Simulation summary

r2SCAN run on AlP (F-43m) with O on 6.25% of the P sites (1.5×10²¹ cm⁻³), periodic array of neutral dopants, at the undoped r2SCAN lattice, a competing form, site symmetry -43m (remark: not checked against measurements) finished: relative energy ΔE with respect to the lowest-energy configuration of site symmetry 3m = 0.37 eV, interatomic distance from O averaged over its first nearest neighbors (1NN) = 2.110 Å, shift of O away from its nominal lattice site = 0.00 Å, magnetic moment per impurity atom = 0.87 μB
r2SCAN run on amorphous Ga-Zn-O with Ga:Zn = 2:1, O atom (bonded to 1 Ga and 3 Zn at 1.91 to 2.23 Å), quenched structure 3, no defects (remark: such values missed their lab check; a learned potential made the glass) finished: ¹⁷O C_Q = 3.05 MHz, quadrupolar asymmetry parameter η_Q = 0.72
PBEsol run on diffusion of the pair of substitutional Ti and a vacancy on Al sites along the Σ5 (310)[001] symmetric tilt grain boundary in L12 Al3Sc (remark: not checked against measurements; not relaxed in its magnetic state) finished: minimum migration barrier over directions, relative to the bulk value = 0.67 eV, migration barrier in the easiest direction minus the bulk's, plus the segregation energy = -1.76 eV
r2SCAN+rVV10 run on otherwise clean AlN(10-10), reaction N2H4(g) + H* → N2H3* + H2(g) (exchange with a surface group; the molecule's H atom bonds to the surface group's H atom, and the rest of the molecule stays on the surface) at a surface Al atom, 1.23 nm² cell (remark: not checked against measurements) finished: energy of adsorption of the unreacted species (exothermic taken as negative) = -2.83 eV, reaction energy from separated reactants to separated products = -0.95 eV, ΔE_rxn from separated reactants to products still adsorbed on the surface = -1.24 eV, volatile by-product desorption energy = 0.29 eV